Simulation summary

At the r2SCAN level, ThZrSb in I4/mmm shows a r2SCAN plasma frequency of 2.89 eV, a r2SCAN resistivity of a square wire of width 8 nm at 300 K of 60.4 uOhm cm, a phonon contribution to the resistivity at 77 K (Ziman formula, r2SCAN meta-GGA) of 8.73 uOhm cm, an electron transport lifetime τ_tr at 300 K (Drude model, r2SCAN) of 12.2 fs, a phonon-limited (1/ρ)(dρ/dT) at T = 300 K from r2SCAN of 0.352 % per K and a ρ_max/ρ_min over crystal directions of 3.45.

At the r2SCAN level, Ir1 La1 O4 in P2₁/c, no. 14 shows a formation energy per atom of -2.06 eV per atom.

At the Boltzmann equation in r²SCAN+U level, CsMgVF6 in Imma (remark: without scattering by spins) shows a maximum-to-minimum directional phonon thermal conductivity ratio at 300 K from r²SCAN+U of 1.3, a lattice thermal conductivity along the least conductive direction at 300 K (r2SCAN+U) of 1.45 W/m-K and a κ_l,avg (300 K, phonon BTE, r2SCAN+U) of 1.65 W/m-K.

According to HSE06, O6 Ra1 Sr1 Ti2 in I4mm, no. 107 has a magnetic moment of 0.00 Bohr magnetons per atom.

At the r2SCAN level, Ba2 N3 V1 in Cmce, no. 64 shows a formation energy per atom of -1.30 eV per atom.

According to r2SCAN, Pt1 Sc3 Zn2 in P3̄m1, no. 164 has a bulk modulus of 103 GPa.

At the r2SCAN level, the (111) surface plane of Ga1 Ir1 Li2 in F4̄3m, no. 216 shows a surface energy γ of 0.95 J m⁻².

According to PBEsol, with the gap widened to HSE06's, Ca1 K2 O6 P2 in C2/m, no. 12 has an ion-clamped dielectric constant (E_g increased to the HSE06 value) of 2.6 and a static permittivity ε_s (HSE06-corrected band gap) of 8.3.

At the r²SCAN0 level, Ba3 Ga4 O9 in P1̄, no. 2 shows a cell volume per atom of 16.5 Å³ per atom.

At the r2SCAN level, Al1 O4 Sr2 in I4/mmm, no. 139 shows a maximum local magnetic moment of 0.23 Bohr magnetons, a μ_0M of 0.13 T, an absolute spin polarisation at the Fermi level of 99 % and a lowest energy among non-FM spin configurations, referenced to FM of 10 meV per magnetic atom.

At the r²SCAN+U level, Ag1 Cr1 O8 S2 in C2/m, no. 12 shows a theoretical min. direct gap of 2.65 eV.

According to DD-RSH-CAM with spin-orbit coupling, scheelite-type AgReO₄ has a theoretical bandgap difference (lowest direct − fundamental, DD-RSH-CAM) of 0.15 eV.

At the r2SCAN level, Si1 Ti5 in R32, no. 155 shows a density ρ of 4.58 g/cm3, an energy relative to competing phases of 53 meV/atom, a cohesive energy E_c of 4.99 eV per atom and an electronic DOS g(E_F) of 0.73 per eV per atom.

At the Boltzmann equation in the hybrid HSE06 level, Gd2 O5 Si1 in P2₁/c, no. 14 shows a relative weight of the Wigner coherence term in κ_lat at 300 K (BTE with the HSE06 hybrid functional) of 27.08 % and a HSE06 mean relative line width of the phonon modes at 300 K from the Peierls-Boltzmann equation of 4.08 %.

At the r2SCAN level, the (102) surface of CaCu4P2 in P21/c shows a workfunction of 3.81 eV.

At the r2SCAN level, the (001) surface plane of B2 Rh2 Sr1 in I4/mmm, no. 139 shows a workfunction of 2.23 eV.

At the HSE06 level, Ge1 Pb1 Te2 in Pm, no. 6 shows a theoretical band-gap energy of 0.91 eV.

At the r2SCAN level, the (001) surface of Ta2PtBe2 in P4/mbm shows a surface energy γ of 3.14 J m⁻².

According to r²SCAN, for the best-conducting or the mean polarisation, Fe6CoAl in R-3m (remark: above a zero of ε1 at 6.55 eV that is too damped to count) has a lowest plasmon energy for the electric field along the most conductive direction or averaged over directions of 16.95 eV.

At the r2SCAN level, Al2 O6 Te1 in P4₂/mnm, no. 136 shows a shear modulus of 147 GPa and an elastic modulus (E) of 363 GPa.

According to r²SCAN+rVV10 with independent particles and HSE06's gap, Cu2 Mg1 Sn1 Te4 in I4̄2m, no. 121 has a difference in optical absorption threshold between polarizations of 0.01 eV, an electronic contribution to the relative permittivity at the independent-particle level of 10.29, a photovoltaic efficiency limit for an absorber thickness of 500 nm of 29.5 % and an absorption coefficient at 589 nm of 25.10 per μm.

At the r²SCAN+rVV10 level, Bi3 P1 S2 in C2/c, no. 15 shows a cell volume per atom of 25.1 Å³ per atom.

At the r²SCAN, from the optical spectrum level, Ge2 Sc1 in Cmcm, no. 63 shows a free-carrier plasma frequency ω_p of 5.60 eV.

At the HSE06 level, Al22 Gd1 O34 in P1̄, no. 2 shows a theoretical band-gap energy of 1.49 eV.

According to anisotropic Eliashberg theory in r²SCAN, C2 V5 in C2/c, no. 15 has a T_c (anisotropic Eliashberg, r2SCAN) of 0.0 K.

At the r2SCAN level, ordered Mg₀.₂₅Zn₀.₇₅S in P4̄3m, no. 215 shows a bulk modulus of 73 GPa.

At the r2SCAN level, Ti8ON4 in P-4m2 shows a formation energy per atom of -1.70 eV per atom.

According to r²SCAN+rVV10, the (011) surface of RbSnTe3 in P-1 (remark: perhaps lowered by a distortion) has a surface energy γ of 0.31 J m⁻².

At the r2SCAN level, MoRu3 in P-6m2 shows a formation energy per atom of 0.06 eV per atom.

At the PBEsol level, rock-salt ZrC in Fm-3m shows a ρ_el-ph (T = 300 K, lowest-resistivity direction) of 16.08 uOhm cm, a ρ_max/ρ_min over crystal directions of 1.00, a ρ_ph(77 K) from Ziman's resistivity formula of 0.79 uOhm cm, a phonon-limited temperature coefficient of resistivity α (300 K) of 0.515 % per K, a Drude transport lifetime τ_tr at T = 300 K of 29.6 fs and a Drude plasma frequency ω_p from PBEsol of 3.21 eV.

According to r2SCAN, B1 Ni4 Si1 in P2₁/m, no. 11 has an E_p,mid/E_p,max of the three principal plasma energies of 0.88, a planar-surface α_s of 43 %, a light transmittance τ_v of a layer of thickness 10 nm under daylight illumination of 23 %, a Q_LSP (−ε′/ε″) at 633 nm of 0.02, a R at 633 nm of 55 % and a polarization-dependent reflectance difference (633 nm) of 5 points.

At the r2SCAN level, Ag1 Ga1 Li2 in F4̄3m, no. 216 shows a formation energy per atom of -0.29 eV per atom.